Calculated properties

| Formula | Symmetry | System | Method | Result |
|---|---|---|---|---|
| Ag2SnSSe2 | Cmc21 | +2.25% shear strain between [010] and [100] | HSE06 | calculated bandgap 0.92 eV |
| SmScP2 | R-3m | on the lattice of LaScP2 | PBEsol+SOC | net spin moment 1.28 μB per atom |
| trigonal Al4Fe3Mn2 | P-3m1 | at a pressure of 4 GPa | PBEsol+DMFT | largest long-lived d-shell local moment in the paramagnetic state 1.753 μ_B; largest unscreened (instantaneous) d-shell local moment 2.443 μ_B; ratio of the quasiparticle effective mass to the band mass 3.158 |
| MgGa2HfO6 | R3 | +3% uniaxial strain along [0001] | r²SCAN | mean atomic volume 10.7 Å³/atom |
| Cs2NaScCl6 double perovskite | Fm-3m | +1% biaxial strain in the (001) plane | r²SCAN | mean atomic volume 29.5 Å³/atom |
| trigonal O2Pr2Te | P-3m1 | - | PBEsol | net spin moment 0.80 μB per atom |
| GdPdAl | P-62m | - | LDA+U | calculated bandgap 0.00 eV |
| monoclinic LuO7Si2Y | C2 | - | HSE06 | calculated minimum direct energy gap 6.567 eV |